Calculated properties

CrPd9Sb2 (space group P4/mmm) / r2SCAN / EFG tensor eigenvalue V_zz for Cr -1.65 ×10²¹ V/m² / EFG asymmetry parameter η at the Cr site 0.00 / Cr NQCC (absolute value) 5.97 MHz / highest Cr NQR frequency 2.98 MHz / EFG tensor eigenvalue V_zz for Sb -0.90 ×10²¹ V/m² / EFG asymmetry parameter η at the Sb site 0.00
La3BO3N2 (space group Pnma) / r2SCAN / EFG tensor eigenvalue V_zz for B 2.24 ×10²¹ V/m² / EFG asymmetry parameter η at the B site 0.57 / B NQCC (absolute value) 2.20 MHz / highest B NQR frequency 1.16 MHz
Sr2Ag3ZnGa4 (space group P-4m2) / r2SCAN / EFG tensor eigenvalue V_zz for Sr 1.92 ×10²¹ V/m² / EFG asymmetry parameter η at the Sr site 0.12 / Sr NQCC (absolute value) 14.2 MHz / highest Sr NQR frequency 2.36 MHz
Y4RuRh2 (space group I4/mmm) / r2SCAN / EFG tensor eigenvalue V_zz for Y 10.1 ×10²¹ V/m² / EFG asymmetry parameter η at the Y site 0.18 / EFG tensor eigenvalue V_zz for Ru 4.92 ×10²¹ V/m² / EFG asymmetry parameter η at the Ru site 0.00 / Ru NQCC (absolute value) 54.8 MHz / highest Ru NQR frequency 16.4 MHz
SrSnSb (space group P4/nmm) / r²SCAN+rVV10 / EFG tensor eigenvalue V_zz for Sr 6.66 ×10²¹ V/m² / EFG asymmetry parameter η at the Sr site 0.00 / Sr NQCC (absolute value) 49.1 MHz / highest Sr NQR frequency 8.18 MHz / EFG tensor eigenvalue V_zz for Sn -18.5 ×10²¹ V/m² / EFG asymmetry parameter η at the Sn site 0.00
Na2PtRh2Se6 (space group C2/m) / r2SCAN / EFG tensor eigenvalue V_zz for Na -0.23 ×10²¹ V/m² / EFG asymmetry parameter η at the Na site 0.26 / Na NQCC (absolute value) 0.583 MHz / highest Na NQR frequency 0.295 MHz / EFG tensor eigenvalue V_zz for Rh 3.27 ×10²¹ V/m² / EFG asymmetry parameter η at the Rh site 0.32
Ba3SrY8Cu4O20 (space group Pm) / r²SCAN+U / EFG tensor eigenvalue V_zz for Sr 6.63 ×10²¹ V/m² / EFG asymmetry parameter η at the Sr site 0.61 / Sr NQCC (absolute value) 48.9 MHz / highest Sr NQR frequency 7.90 MHz
CeCoAl4 (space group Pmma) / r2SCAN / EFG tensor eigenvalue V_zz for Co -0.98 ×10²¹ V/m² / EFG asymmetry parameter η at the Co site 0.09 / Co NQCC (absolute value) 9.97 MHz / highest Co NQR frequency 2.13 MHz